| Formula | Symmetry | System | Functional | Remark | Result | measured |
|---|---|---|---|---|---|---|
| Y4RuPt3 | P4/mmm, No. 123 | neutral missing Pt atom (v_Pt) (site 1 of 2), cell size N_atoms = 32 | DFT (r2SCAN) | - | mean outward relaxation of the nearest neighbours around the defect -0.005 Å | - |
| Ga3Al2As3PSb | C2, No. 5 | - | DFT (r2SCAN) | - | orientationally averaged effective hole mass (harmonic average) 0.201 m_0; ΔE_mix vs. Imm2 Ga3Al2P4Sb and Imm2 Ga3Al2As4Sb 3.494 meV atom⁻¹ | - |
| Ge6SiC | P1, No. 1 | neutral missing C atom (v_C), cell size N_atoms = 32 | DFT (PBEsol) | - | mean outward relaxation of the nearest neighbours around the defect -0.141 Å; maximum atomic displacement in the host lattice 1.495 Å | - |
| BaPt2P3 | P21/c, No. 14 | Pd-for-Pt substitution (Pd_Pt) (site 1 of 3), 1 of 8 replaced | DFT (PBEsol) | - | calculated HOMO-LUMO energy gap ΔEHL 0.117 eV | - |
| WReSe4 | Pmmn, No. 59 | atomically thin sheet, 1 ML | mTASK | - | N(E) within ~0.2 eV of EF 0.404 states/eV per atom | - |
| ScZrBi(100) surface | P4/nmm, No. 129 | 10.6 Å thick | hybrid DFT (HSE06) | doubtful: it includes the strain energy of another functional's geometry | surface energy per unit area 1.26 J/m^2 | - |
| Hg2ZnTe3(100) surface | I-4m2, No. 119 | 9.0 Å thick | hybrid DFT (HSE06) | - | calculated E_gap 1.51 eV | - |
| ZnTe | F-43m, No. 216 | - | DD-RSH-CAM | - | calculated largest energy gap near the Fermi level 2.518 eV; calculated HOMO-LUMO energy gap ΔEHL 2.518 eV | band gap = 2.26 eV (cubic, 300 K) |
| InGaNb2O8 | P2, No. 3 | - | DFT (PBEsol) | - | mean clamped-ion dielectric constant 5.394; zero-frequency electronic refractive index (directional average) 2.323 | - |
| Sr5BiAs2 | Fmmm | Zn substituting for As, 1 in 8 | DFT (r2SCAN) | - | substitutional energy 3.57 eV | - |
| Ca8Pt5Au | I-4, No. 82 | Sc-for-Ca substitution (Sc_Ca) (3-fold site), 1 of 16 replaced | DFT (r2SCAN) | - | N(E) within ~0.4 eV of EF 0.410 states/eV per atom | - |
| TiNb2C | P63/mmc, No. 194 | - | hybrid DFT (HSE06) | - | N(E) within ~0.2 eV of EF 0.823 states/eV per atom | - |
| CoPd4Al5(101) surface | P4/mmm, No. 123 | 11.6 Å thick | DFT (r2SCAN) | - | N(E) within ~0.2 eV of EF 0.351 states/eV per atom; degree of spin polarisation around EF -0.12 %; maximum local spin moment 0.982 μB | - |
| Al2O3(010) surface | P21/c, No. 14 | 18.0 Å thick | rSCAN | doubtful: it includes the strain energy of another functional's geometry | surface energy per unit area 1.38 J/m^2 | Al2O3 (phase not stated): mean surface energy = 0.905 J/m² (face) |
| Bi2AsSe | R-3m, No. 166 | - | vdW-DF3-opt2 | - | N(E) within ~0.4 eV of EF 0.526 states/eV per atom | - |
| Ba2IrNiZn6 | R-3m | (11-20) surface, 6.6 Å film | DFT (r2SCAN) | - | surface energy per unit area 0.99 J/m^2 | - |
| Hf4C2AsTe(11-20) surface | P-6m2, No. 187 | 8.6 Å thick | rev-vdW-DF2 | - | N(E) within ~0.2 eV of EF 0.451 states/eV per atom | - |
| Ca2Pt4Ga3Al | P-4m2, No. 115 | neutral missing Pt atom (v_Pt) (site 2 of 3), vs. pure elements, 30 atoms/cell | hybrid DFT (HSE06) | doubtful: it includes the strain energy of another functional's geometry | energy of formation 2.23 eV | - |
| Pt3Ni4Al7 | P4/mmm | - | AM05 | - | E_form -0.79 eV/atom | - |
| Mg6In2N | P4/mmm, No. 123 | - | hybrid DFT (HSE06) | - | N(E) within ~0.4 eV of EF 0.270 states/eV per atom | - |
| SrAu2SiSe4 | I222 | (100) surface, 9.8 Å film | DFT (PBEsol) | - | surface energy per unit area 0.51 J/m^2 | - |
| Ag4Al7(100) surface | C2/m, No. 12 | 9.1 Å thick | DFT (r2SCAN) | - | nearest-neighbor distance averaged over all atoms 2.699 Å; geometric slab thickness excluding atomic radii 7.861 Å; shortest nearest-neighbor distance 2.663 Å | - |
| TaWN2(11-20) surface | P3m1, No. 156 | 7.5 Å thick | hybrid DFT (HSE06) | - | electron affinity 3.63 eV | - |
| Sc2TeSe(11-20) surface | P-6m2, No. 187 | 7.7 Å thick | hybrid DFT (HSE06) | doubtful: it includes the strain energy of another functional's geometry | surface energy per unit area 0.75 J/m^2 | - |